MACE-MPA-0 (machine-learned potential) run on Li₂MgHgF₆ (space group #146), +3% uniaxial strain along [0001] finished: energy relative to the unstrained cell = 1.907 meV/atom, uniaxial stress, positive in tension = 1.630 GPa
PBEsol run on Sr₂IrRhN₂ (space group #47) finished: volume = 18.1 Å³/atom
BEEF-vdW run on Zr3Rh2NiGa3 (space group P-62m) finished: density of states within about 0.2 eV of the Fermi level = 0.570 states/eV per atom
HSE06 run on Rh3Pt6Zn2Cd (space group C2/m) finished: calculated band gap = 0.00 eV